Task: estimate the r2SCAN meta-GGA result for SnGe₂SiC₂ (P1).
Answer: mean distance from Sn to its nearest neighbour 2.257 Å